Calculations on a neutral sulfur monovacancy (next to 3 Mo) in Mo₃VS₄Te₄ [Imm2, no. 44] (periodic cell with 24 atoms) with r²SCAN+rVV10 yield an electronic DOS in a window of about ±0.4 eV centered on the Fermi energy of 0.475 states/eV per atom.
Calculations on Mo substituting for In in PdIn [Pm-3m] (1 in 16) with DFT (r2SCAN) yield an electronic DOS in a window of about ±0.4 eV centered on the Fermi energy of 0.340 states/eV per atom, an electron spin polarization in an energy window around EF of -6.09 %, a total spin magnetic moment of the cell of 3.676 μ_B and a maximum local spin moment of 2.711 μ_B.
With DFT (r2SCAN), we obtain for Pd₁₅AuSn₄ [P4/mmm, no. 123] an electronic DOS in a window of about ±0.4 eV centered on the Fermi energy of 0.609 states/eV per atom.
Calculations on Sn substituting for Mg in AlB2-type MgB2 [P6/mmm] (1 in 24) with DFT (r2SCAN) yield an electronic DOS in a window of about ±0.4 eV centered on the Fermi energy of 0.208 states/eV per atom.
With HISS, we obtain for iridium-site manganese in Mg₄IrPtSn₂ [P-6m2, no. 187] (1 of 4 replaced) an electronic DOS in a window of about ±0.4 eV centered on the Fermi energy of 0.221 states/eV per atom, an electron spin polarization in an energy window around EF of -21.16 % and a maximum local spin moment of 4.279 μ_B.
Calculations on Ag substituting for Au in Au2In3 [P-3m1] (25% Ag) with vdW-DF-cx yield an electronic DOS in a window of about ±0.4 eV centered on the Fermi energy of 0.368 states/eV per atom.
Calculations on Hf₂Pd₉Bi [P4/mmm, no. 123] with r²SCAN+SOC yield an electronic DOS in a window of about ±0.4 eV centered on the Fermi energy of 0.298 states/eV per atom.
With LDA+SOC, we obtain for germanium-site silicon (site 1 of 2) in Sc₃UCo₆Ge₂ [P3m1, no. 156] (16.7% Si doping) an electronic DOS in a window of about ±0.4 eV centered on the Fermi energy of 1.109 states/eV per atom.
Calculations on Hf₂Cr₃Mn [R-3m, no. 166] with DFT (r2SCAN) yield an electronic DOS in a window of about ±0.4 eV centered on the Fermi energy of 0.708 states/eV per atom.
Calculations on a neutral carbon interstitial in Sc₂SeS [R3m, no. 160] (periodic cell with 52 atoms) with DFT (LDA) (remark: doubtful: the average over energy may be far from the value at the Fermi level itself, and can even change the other way) yield an electronic DOS in a window of about ±0.4 eV centered on the Fermi energy of 0.350 states/eV per atom.
With DFT-PBEsol, we obtain for a neutral tin-on-indium antisite in Zr₂InSn [P4/mmm, no. 123] (periodic cell with 32 atoms) an electronic DOS in a window of about ±0.4 eV centered on the Fermi energy of 0.555 states/eV per atom.
With N12, we obtain for A15 V₃Al an electronic DOS in a window of about ±0.4 eV centered on the Fermi energy of 1.468 states/eV per atom.
Calculations on selenium-site tellurium (site 2 of 2) in Ba₄Se₂IBr [P2/m, no. 10] (1 of 8 replaced) with BEEF-vdW yield an electronic DOS in a window of about ±0.4 eV centered on the Fermi energy of 0.485 states/eV per atom.
Calculations on O substituting for S in La8AsTe4S3 [R-3m] (1 in 6) with DFT-PBEsol yield an electronic DOS in a window of about ±0.4 eV centered on the Fermi energy of 0.475 states/eV per atom.
With hybrid DFT (HSE06), we obtain for Pt substituting for Ag in Sc2IrAg [P4/mmm] (1 in 8) an electronic DOS in a window of about ±0.4 eV centered on the Fermi energy of 0.433 states/eV per atom.
Calculations on sulfur-site antimony (next to 3 Re) in TaRe₃S₄Te₄ [R3m, no. 160] (1 of 16 replaced) with DFT-PBEsol yield an electronic DOS in a window of about ±0.4 eV centered on the Fermi energy of 0.442 states/eV per atom.
Calculations on Ru₂CoAgAl₄ [R-3m, no. 166] with hybrid DFT (HSE06) yield an electronic DOS in a window of about ±0.4 eV centered on the Fermi energy of 0.296 states/eV per atom.
With HSE03, we obtain for Sn substituting for Ir in YIrAsO [P4/nmm] (1 in 8) an electronic DOS in a window of about ±0.4 eV centered on the Fermi energy of 0.203 states/eV per atom.
With DFT (r2SCAN), we obtain for a neutral boron interstitial in Ta₂CrPd₉ [P4/mmm, no. 123] (periodic cell with 24 atoms) an electronic DOS in a window of about ±0.4 eV centered on the Fermi energy of 0.632 states/eV per atom, an electron spin polarization in an energy window around EF of 8.41 % and a total spin magnetic moment of the cell of 9.401 μ_B.
Calculations on selenium-site bismuth (site 2 of 8) in V₉Se₈ [P1, no. 1] (1 of 16 replaced) with r²SCAN+SOC yield an electronic DOS in a window of about ±0.4 eV centered on the Fermi energy of 0.631 states/eV per atom.
With r²SCAN+D3(BJ)-ATM, we obtain for germanium-site bismuth in Pd₆Cu₂Ge [C2/m, no. 12] (1 of 4 replaced) an electronic DOS in a window of about ±0.4 eV centered on the Fermi energy of 0.530 states/eV per atom.
With vdW-DF-C09, we obtain for a neutral yttrium monovacancy (next to 2 Ge, 1 S and 3 Se) in Y₆Ge₂Se₃S [P-1, no. 2] (periodic cell with 36 atoms) an electronic DOS in a window of about ±0.4 eV centered on the Fermi energy of 0.270 states/eV per atom.
Calculations on Zr2Nb3Fe [R-3m] with DFT-PBEsol yield an electronic DOS in a window of about ±0.4 eV centered on the Fermi energy of 0.940 states/eV per atom.
Calculations on molybdenum-site aluminum in γ-MoC (1 of 18 replaced) with hybrid DFT (HSE06) yield an electronic DOS in a window of about ±0.4 eV centered on the Fermi energy of 0.222 states/eV per atom.
With DFT (r2SCAN), we obtain for Ti₄PdS₈ [C2/m, no. 12] an electronic DOS in a window of about ±0.4 eV centered on the Fermi energy of 0.335 states/eV per atom.
Calculations on a neutral silicon monovacancy (site 2 of 4) in Si₄C [C2/m, no. 12] (periodic cell with 30 atoms) with WC yield an electronic DOS in a window of about ±0.4 eV centered on the Fermi energy of 0.261 states/eV per atom.
With hybrid DFT (HSE06), we obtain for gold-site gallium in Au₂Pd₃Sn₂ [C2/m, no. 12] (1 of 8 replaced) an electronic DOS in a window of about ±0.4 eV centered on the Fermi energy of 0.276 states/eV per atom.
With r²SCAN+SOC, we obtain for a neutral nitrogen interstitial in Pd₆AgBi [P4/mmm, no. 123] (periodic cell with 32 atoms) (remark: doubtful: the average over energy may be far from the value at the Fermi level itself, and can even change the other way) an electronic DOS in a window of about ±0.4 eV centered on the Fermi energy of 0.632 states/eV per atom.
With DFT (LDA), we obtain for Sn₅Te₆ [C2/m, no. 12] an electronic DOS in a window of about ±0.4 eV centered on the Fermi energy of 0.525 states/eV per atom.
Calculations on Nb5V3C3N5 [P3m1] with v2-sregTM yield an electronic DOS in a window of about ±0.4 eV centered on the Fermi energy of 0.520 states/eV per atom.
With LDA (VWN), we obtain for 1T-TiTe₂ an electronic DOS in a window of about ±0.4 eV centered on the Fermi energy of 0.555 states/eV per atom.
Calculations on a neutral platinum monovacancy in PtNiAl₂ [I-4m2, no. 119] (periodic cell with 36 atoms) with DFT (LDA) yield an electronic DOS in a window of about ±0.4 eV centered on the Fermi energy of 0.279 states/eV per atom.